Simulation summary

At the harmonic transition-state theory on rev-vdW-DF2 level, the H-transfer step from adsorbed AlH3Br to the Mo(110) surface, AlH3Br* → AlH2Br* + H* (remark: this method missed its lab check on barriers) shows a log₁₀(k_−1/s⁻¹), reverse step, per site with θ = 1 for each reacting adsorbate, T = 300 °C of 11.6.
According to harmonic transition-state theory on r2SCAN+rVV10//rev-vdW-DF2, the reaction SiF* + H* → HF* + Si* on Si-terminated tetragonal MoSi2(112) (remark: the same calculation in rev-vdW-DF2 missed its lab check on barriers) has a log₁₀(k_−1/s⁻¹), reverse step, per site with θ = 1 for each reacting adsorbate, T = 300 °C of 5.5.
According to harmonic transition-state theory on optB88-vdW//rev-vdW-DF2, the reaction Rh(C2H4)2(acac)* + H* → Rh(C2H4)2* + Hacac* on Rh(211) (Hacac: acetylacetone (enol), acac: acetylacetonate) (remark: the same calculation in rev-vdW-DF2 missed its lab check on barriers; a pose with a barely broken bond is lower; only an estimate, as no saddle converged) has a log₁₀(k_−1/s⁻¹), reverse step, per site with θ = 1 for each reacting adsorbate, T = 300 °C of -7.0.
According to harmonic transition-state theory on RPBE//rev-vdW-DF2, the reaction CH2C(CH)CH2* → CH2C(C)CH2* + H* on Ru(10-15) has a log₁₀(k_−1/s⁻¹), reverse step, per site with θ = 1 for each reacting adsorbate, T = 300 °C of 5.8.
At the harmonic transition-state theory on RPBE//rev-vdW-DF2 level, the elementary step SiIN(CH3)2* + * → N(CH3)2* + SiI* on Si-terminated TiSi2(111) in the C54 phase (remark: a lower minimum than the products' lies just after the saddle) shows a log₁₀(k_−1/s⁻¹), reverse step, per site with θ = 1 for each reacting adsorbate, T = 300 °C of 10.2.
According to harmonic transition-state theory on optB88-vdW//rev-vdW-DF2, cyclopentadiene dehydrogenation (CpH* → (Cp)* + H*) on Al-terminated Al3Ti(110) (remark: the same calculation in rev-vdW-DF2 missed its lab check on barriers; a lower minimum than the products' lies just after the saddle) has a log₁₀(k_−1/s⁻¹), reverse step, per site with θ = 1 for each reacting adsorbate, T = 300 °C of 5.5.
According to harmonic transition-state theory on RPBE//rev-vdW-DF2, the surface dissociation step AlH(CH3)Cl* + * → Al(CH3)Cl* + H* on Al/Co-terminated CoAl(110) has a log₁₀(k_−1/s⁻¹), reverse step, per site with θ = 1 for each reacting adsorbate, T = 300 °C of 11.5 and a common logarithm of the reaction probability per molecule striking the surface from the gas at 300 °C of 0.0.
According to harmonic transition-state theory on r2SCAN+rVV10//rev-vdW-DF2, the decomposition of adsorbed Mo(CO)4 to adsorbed Mo(CO)3 and CO over the Mo/N-terminated (001) surface of β-Mo2N (remark: the same calculation in rev-vdW-DF2 missed its lab check on barriers; the saddle has no imaginary mode on a rigid slab) has a log₁₀(k_−1/s⁻¹), reverse step, per site with θ = 1 for each reacting adsorbate, T = 300 °C of 7.6.